First-principles data

When IrSnSe (P2₁/c) is calculated with DFT-HSE06, the optical permittivity ε_opt is 16.8, the RI is 4.10, the birefringence Δn is 0.074, the normal-incidence reflectivity from ε∞ is 0.370 and the electronic dipole polarizability is 12.3 Å³ per formula unit.